First-principles data

crystal  symmetry  case  theory  remark  formation enthalpy [eV]
MgY3Cu8  Cm  neutral Cu vacancy (site 4 of 4), 36-atom cell, from the pure elements  PET-OMAD-S (machine-learned potential)  -  1.23
Ga5Al3Sb8  Cm  neutral Sb-on-Ga antisite (site 3 of 5), 48-atom cell, from the pure elements  DFT-LDA  doubtful: it includes the strain energy of another functional's geometry  1.56
Nb4InGaB2  P-6m2  neutral Ga on the In site, 32-atom simulation cell, with respect to the elemental phases  hybrid DFT (HSE06)  doubtful: it includes the strain energy of another functional's geometry  -0.12
LaPtBi (lanthanum platinum bismuthide)  P63mc  neutral vacant Pt site, 54-atom simulation cell, with respect to the elemental phases  MACE-MPA-0 (machine-learned potential)  -  1.16
Hf3PtSe8  C2/m  neutral vacant Hf site (site 1 of 2), 36-atom simulation cell, with respect to the elemental phases  rVV10  -  5.85
Cu2HgBr3I  P1  neutral Br-on-I antisite, 35-atom cell, from the pure elements  rev-vdW-DF2  doubtful: it includes the strain energy of another functional's geometry  -0.14
Zr4AsN2S  P-6m2  neutral vacant Zr site (site 1 of 2), 32-atom simulation cell, with respect to the elemental phases  DFT (r2SCAN)  -  1.89
Ag5Cu4  I4mm  neutral vacant Ag site (site 1 of 5), supercell of 36 atoms, under silver-rich conditions  DFT (r2SCAN)  -  0.77
ScBi3Sb2Te9  P3m1  neutral Sb-on-Bi antisite (site 3 of 3), 45-atom cell, from the pure elements  r²SCAN+D3(BJ)  -  0.33
CaMg8Al4  C2/m  neutral vacant Mg site (12-fold site), 26-atom simulation cell, with respect to the elemental phases  LAK  doubtful: it includes the strain energy of another functional's geometry  0.96
AgCd2GaS2Se2  Pm  neutral vacant Cd site (site 2 of 2), 32-atom simulation cell, with respect to the elemental phases  SevenNet-0 (machine-learned potential)  -  1.92
Zr3CN  R3m  neutral vacant Zr site (next to 3 C and 3 N), 35-atom simulation cell, with respect to the elemental phases  SevenNet-l3i5 (machine-learned potential)  -  4.87
Rb2NaAsF6  Fm-3m  neutral vacant Na site, 40-atom simulation cell, with respect to the elemental phases  DFT (r2SCAN)  doubtful: it includes the strain energy of another functional's geometry  4.60
Zn3Al2Sn3N8  Pm  neutral vacant N site (site 3 of 8), 32-atom simulation cell, with respect to the elemental phases  DFT (r2SCAN)  -  2.65
In4Al2NP5  Pm  neutral P self-interstitial, 24-atom simulation cell, with respect to the elemental phases  DFT-LDA  doubtful: it includes the strain energy of another functional's geometry  1.80
Cd6SSe5  P31m  neutral vacant Se site (site 2 of 2), 36-atom simulation cell, with respect to the elemental phases  DFT (PBEsol)  -  2.76
ZrCoCu4  F-43m  neutral vacant Co site, 24-atom simulation cell, with respect to the elemental phases  DFT (r2SCAN)  -  1.39
Sc8SiAs3Te4  R-3m  neutral Si on the Te site (site 2 of 2), 32-atom simulation cell, with respect to the elemental phases  DFT (r2SCAN)  -  1.63
Ga5N2P3  Cm  neutral Ga vacancy (site 5 of 5), 30-atom cell, from the pure elements  PET-OMat-S (machine-learned potential)  -  2.94
Zr4O  R-3  neutral O interstitial, 30-atom cell, Zr-rich  r²SCAN+SOC  doubtful: it includes the strain energy of another functional's geometry  0.36
Ga8TeSe5S2  P1  neutral Te on the Ga site (site 6 of 8), 32-atom simulation cell, with respect to the elemental phases  HSE06+D3(BJ)  doubtful: it includes the strain energy of another functional's geometry  2.86
Ba2MgGa4Al3  P-4m2  neutral vacant Ba site, 30-atom simulation cell, with respect to the elemental phases  SOGGA  doubtful: it includes the strain energy of another functional's geometry  3.73
Hg5ZnTe6  P3m1  neutral Hg vacancy (site 4 of 5), 48-atom cell, from the pure elements  MACE-MPA-0 (machine-learned potential)  -  0.43
cubic scandium mononitride  -  neutral C interstitial, supercell of 32 atoms, under nitrogen-rich conditions  TPSS  doubtful: it includes the strain energy of another functional's geometry  5.61